We ran r²SCAN on Ga₃PdSc₃ (space group C2/m, #12) and found that its spectral extent of optical hyperbolicity is 0.00 eV and its avg. Im ε_inter for λ from 800 to 2500 nm is 40.

When Ga₂Zn₃Y₂ (space group C2/m, #12) is calculated with r²SCAN, the mean atoms-in-molecules (AIM) charge on Y is 1.57 e, the mean atoms-in-molecules (AIM) charge on Zn is -0.48 e and the mean atoms-in-molecules (AIM) charge on Ga is -0.85 e.

We ran r²SCAN on Mn5B2P (space group I4/mcm) and found that its smallest boron–boron separation d_min is 1.85 angstrom, its shortest Mn–B bond length is 2.17 angstrom and its shortest Mn–P bond length is 2.36 angstrom.

When Zr4Ni3Al16 (space group P4/mmm) is calculated with r²SCAN, the unscreened free-carrier plasma energy ħω_p is 3.72 eV, the minimum unscreened plasma energy over polarizations is 3.32 eV, the energy of the lowest-lying plasmon is 16.39 eV, the solar-weighted absorptance of an optically thick sample is 42 %, the daylight transmittance of a 10 nm film is 23 % and the spectral extent of optical hyperbolicity is 0.00 eV.

We ran r²SCAN on Hf₂CeN₄ (space group Cmcm, #63) and found that its computed electronic band gap Eg with SOC included is 0.00 eV.

We ran r2SCAN+U on Np₃GaRb₂O₁₂ (space group C2/m, #12) and found that its mean Bader atomic volume of rubidium is 31.0 Å^3, its mean Bader atomic volume of gallium is 6.9 Å^3, its mean Bader atomic volume of neptunium is 13.8 Å^3 and its mean Bader atomic volume of oxygen is 16.1 Å^3.

When C14H24N6O12S2Zn (space group P-1) is calculated with r2SCAN+rVV10, the VB1–VB2 splitting is 0.01 eV.

We ran r2SCAN+U on Ce₂AtBr₅ (space group Pm, #6) and found that its energy above the ground-state hull is 9 meV/atom and its calculated density is 5.24 g/cm^3.

When Mn₃MoSc₂ (space group C2/m, #12) is calculated with r²SCAN, the resistivity × MFP, worst axis is 37.5 ×10⁻¹⁶ Ω m².

When ScAsO4·H2O (space group P-1) is calculated with r²SCAN, the VB1–VB2 splitting is 0.01 eV.

We ran r²SCAN on Ga₃Ir₄MgSr₂ (space group P4̄m2, #115) and found that its CIE 1976 lightness is 79, its a* value is -1, its b* is 2 and its chroma in the CIE L*a*b* colour space is 2.

We ran r²SCAN on Lu₂NS (space group P6₃/mmc, #194) and found that its g(EF) is 0.33 per eV per atom.

When Ga₃Pt₁₂Sb (space group P4/mmm, #123) is calculated with r²SCAN, the g(EF) is 0.44 per eV per atom.

We ran r²SCAN on SnAl₂Ti₃ (space group Cmmm, #65) and found that its resistivity × MFP, worst axis is 27.6 ×10⁻¹⁶ Ω m².

When C₈H₇N₃O₂ (space group P1̄, #2) is calculated with r2SCAN+rVV10, the energy above the ground-state hull is 267 meV/atom, the energy of cohesion is 5.07 eV per atom and the calculated density is 1.58 g/cm^3.

When InZn₅Zr₆ (space group Immm, #71) is calculated with r²SCAN, the mean atoms-in-molecules (AIM) charge on Zr is 1.05 e, the mean atoms-in-molecules (AIM) charge on Zn is -1.03 e and the mean atoms-in-molecules (AIM) charge on In is -1.15 e.

We ran r2SCAN+rVV10 on Ca₄SrTe₅ (space group I4/mmm, #139) and found that its CBM effective mass is 0.37 mₑ.

We ran r²SCAN on CrRh2Cu (space group Pmmm) and found that its E_form is -0.06 eV per atom.

When Mn₂O₉P₂ (space group Pnma, #62) is calculated with r2SCAN+U, the energy above the ground-state hull is 69 meV/atom and the calculated density is 3.37 g/cm^3.

When Pd6AuZn5 (space group Immm) is calculated with r²SCAN, the shortest Pd–Zn bond length is 2.57 angstrom and the shortest Pd–Au bond length is 2.77 angstrom.

When Sc2Al (space group P63/mmc) is calculated with r²SCAN, the ħω_p is 2.82 eV, the √⟨v_F²⟩ is 2.65 ×10⁵ m/s, the resistivity–mean free path product (ρλ) is 17.8 ×10⁻¹⁶ Ω m², the lowest plasma frequency ωp is 2.64 eV, the largest principal plasma frequency is 3.13 eV and the resistivity–mean free path product along the best axis is 14.6 ×10⁻¹⁶ Ω m².

We ran r²SCAN on Zn₂IrSi (space group P6₃/mmc, #194) (remark: metallic, and in good metals electrons carry most of the heat) and found that its ratio of bulk modulus to shear modulus is 2.36, its longitudinal sound velocity vL is 5.12 km s⁻¹, its speed of sound (transverse waves) is 2.67 km s⁻¹, its vm is 2.98 km s⁻¹, its ΘD is 363 K and its minimum lattice thermal conductivity κ_min is 0.97 W/m·K.

We ran r²SCAN on Au₂MgBa (space group Pnma, #62) and found that its imaginary part of the interband dielectric function at 3 eV is 6.2 and its imaginary part of the interband dielectric function at 5 eV is 4.5.

We ran r2SCAN+SOC on Ti2ON2 (space group P1) and found that its VB spin splitting is 3 meV and its spin splitting of the conduction band is 0.00 meV.

When Nb₅Ti (space group C2/m, #12) is calculated with r²SCAN, the mean atoms-in-molecules (AIM) charge on Ti is 0.95 e and the mean atoms-in-molecules (AIM) charge on Nb is -0.19 e.

We ran r²SCAN on NaScC₂N₄ (space group Pbcn, #60) and found that its CBM effective mass is 2.70 mₑ.

We ran r2SCAN+rVV10 on Ag₅La₂Cl₁₂ (space group P1̄, #2) and found that its E_form is -1.54 eV per atom.

We ran r²SCAN on Ba2MgIn4Al3 (space group P-4m2) and found that its imaginary part of the interband dielectric function at 3 eV is 16 and its imaginary part of the interband dielectric function at 5 eV is 4.1.

When IrTaCa (space group P4/nmm, #129) is calculated with r²SCAN, the K0 is 88 GPa.

When C17H20F2N4O3S (space group P1) is calculated with r2SCAN+rVV10, the shortest H–N bond length is 1.01 angstrom, the shortest C–H bond length is 1.08 angstrom, the shortest C–N bond length is 1.32 angstrom, the shortest C–F bond length is 1.35 angstrom, the smallest carbon–carbon separation d_min is 1.37 angstrom and the smallest nitrogen–nitrogen separation d_min is 1.37 angstrom.

When Cu₄PdY (space group F4̄3m, #216) is calculated with r²SCAN, the E_form is -0.35 eV per atom.

When BiMgPtO6 (space group P42nm) is calculated with r²SCAN, the magnitude of the Pt spin magnetic moment with spin-orbit coupling is 0.24 Bohr magnetons.